compound  space group  system  method  strain-induced change in total energy [meV/atom]  mean in-plane stress (negative in compression) [GPa]
TiPt₂S₃Se₃  #8  (001)-plane biaxial strain: -1.5%  r2SCAN+D3(BJ)-ATM  5.013  -2.607
W₈NbMo  #2  (001)-plane biaxial strain: -4.5%  PET-OMAD-S (machine-learned potential)  95.87  -23.07